First-principles data

1. WZrS₂Te₂ in P6̄m2, hexagonal, (0001)-plane biaxial strain: +0.5%: r²SCAN mean density of states in a window of roughly ±0.2 eV centred on EF 0.470 states/eV per atom
2. Nb₂S₅ in Cmmm, orthorhombic: PBEsol mean density of states in a window of roughly ±0.2 eV centred on EF 0.584 states/eV per atom
3. ScZrH4 in R-3m, on the lattice of ScTiH4: r²SCAN mean density of states in a window of roughly ±0.2 eV centred on EF 0.186 states/eV per atom
4. Fe3PtNi2 in C2/m, +2% biaxial strain in the (001) plane: revPBE mean density of states in a window of roughly ±0.2 eV centred on EF 0.626 states/eV per atom, degree of spin polarisation around EF -50.50 %, max. atomic spin moment ms 2.853 Bohr magnetons
5. monoclinic Cr₃Se₄: PBE mean density of states in a window of roughly ±0.2 eV centred on EF 0.327 states/eV per atom, degree of spin polarisation around EF 78.37 %, max. atomic spin moment ms 3.374 Bohr magnetons; vs lab value: ordered moment 3 μB (for Cr, 4.2 K, Cr II site)
6. NbWS₂Se₂ in P6̄m2, hexagonal, (0001)-plane biaxial strain: +2%: r²SCAN mean density of states in a window of roughly ±0.2 eV centred on EF 0.429 states/eV per atom
7. MgCNi3 in Pm-3m: r²SCAN mean density of states in a window of roughly ±0.2 eV centred on EF 0.843 states/eV per atom
8. NiCu₃Al₄ in P4/mmm, tetragonal, (110)-plane biaxial strain: -1.5%: PBEsol mean density of states in a window of roughly ±0.2 eV centred on EF 0.215 states/eV per atom, strain energy Es 5.128 meV/atom, half-trace of the in-plane stress tensor (compression negative) -3.968 GPa
9. RuWN2 in R-3m: LDA mean density of states in a window of roughly ±0.2 eV centred on EF 0.592 states/eV per atom, ⟨vF⟩ 5.472 10⁵ m/s
10. SnMoTe₄ in P2/m, monoclinic: rSCAN mean density of states in a window of roughly ±0.2 eV centred on EF 0.606 states/eV per atom
11. Ga2AsSb in Pmm2, on the lattice of Al2AsSb: WC mean density of states in a window of roughly ±0.2 eV centred on EF 0.375 states/eV per atom
12. CsK in Pm-3m: PBEsol mean density of states in a window of roughly ±0.2 eV centred on EF 0.979 states/eV per atom, ⟨vF⟩ 4.296 10⁵ m/s
13. CdCuO₂ in P3m1, trigonal, uniaxial strain ∥ [0001]: +2.4%: RPBE+D3 mean density of states in a window of roughly ±0.2 eV centred on EF 0.626 states/eV per atom, degree of spin polarisation around EF -35.03 %, max. atomic spin moment ms 0.489 Bohr magnetons
14. Hf₄CdSnC₂ in P6̄m2, hexagonal: PBE mean density of states in a window of roughly ±0.2 eV centred on EF 0.338 states/eV per atom
15. HfTi₂IrSi₄ in Pm, monoclinic: LAK mean density of states in a window of roughly ±0.2 eV centred on EF 0.437 states/eV per atom
16. HfMoN2 in Pmm2, on the lattice of WMoN2: PBE mean density of states in a window of roughly ±0.2 eV centred on EF 0.071 states/eV per atom
17. Ru₃Ir in Pmm2, orthorhombic: WC mean density of states in a window of roughly ±0.2 eV centred on EF 0.818 states/eV per atom, ⟨vF⟩ 5.767 10⁵ m/s
18. cubic SrRuO₃ in Pm3̄m, cubic, at 5 GPa: PBE mean density of states in a window of roughly ±0.2 eV centred on EF 0.536 states/eV per atom, degree of spin polarisation around EF 4.17 %, max. atomic spin moment ms 0.816 Bohr magnetons; vs lab value: SrRuO3 (perovskite, Pnma) at ambient pressure: ordered moment 1.4 μB (for Ru, neutron diffraction)
19. PtNiSi2 in Pmn21, +3% uniaxial strain along [010], other dimensions held: PBE mean density of states in a window of roughly ±0.2 eV centred on EF 0.283 states/eV per atom, strain energy Es 9.575 meV/atom, tension-positive uniaxial stress 7.152 GPa
20. ReMoO₆ in Pmm2, orthorhombic: PBEsol mean density of states in a window of roughly ±0.2 eV centred on EF 0.151 states/eV per atom
21. YbPd2Pb2 in I4/mmm, at 4.5 GPa: PBEsol mean density of states in a window of roughly ±0.2 eV centred on EF 0.431 states/eV per atom
22. FeB-type MnB in Pnma, orthorhombic, under uniaxial strain of +2% in the [100] direction, other dimensions fixed: PBE mean density of states in a window of roughly ±0.2 eV centred on EF 0.475 states/eV per atom, degree of spin polarisation around EF 27.23 %, max. atomic spin moment ms 1.988 Bohr magnetons, strain energy Es 3.787 meV/atom, tension-positive uniaxial stress 7.460 GPa
23. ZrTaCN in R3m, rhombohedral: WC mean density of states in a window of roughly ±0.2 eV centred on EF 0.312 states/eV per atom, ⟨vF⟩ 7.306 10⁵ m/s
24. Ba₂TiTaO₆ in P4/mmm, tetragonal: PBEsol mean density of states in a window of roughly ±0.2 eV centred on EF 0.230 states/eV per atom